Simulation summary

r²SCAN predicts that manganese aluminum (MnAl) (Pm-3m, No. 221) (magnetic configuration: parallel) has a density of states N(E) averaged over approximately E$_F$ ± 0.4 eV of 0.513 states/eV per atom, a spin polarization near the Fermi level of -37.78 % and a largest atomic spin magnetic moment of 3.253 μB. When MnAl (τ, P4/mmm) is measured, the ordered moment is 1.94 μB (for Mn).